Computed values

[DFT-PBEsol] Ni2Cu3 (C2/m), -0.75% biaxial strain in the (100) plane: distance from nickel to the furthest atom in its first coordination sphere = 2.508 Å, strain perpendicular to the (100) plane = 0.696 %